Simulation summary

Within LDA, Zn2CdS2Se (Cmc2_1) is found to have an atomic volume of 21.3 Å3/atom.
Pd3In intermetallic (Pm-3m) was studied in SCAN, where its D(E) averaged from about 0.2 eV below to about 0.2 eV above E_F equals 0.766 states/eV per atom and its Fermi velocity averaged over the Fermi surface equals 3.731 10⁵ m/s.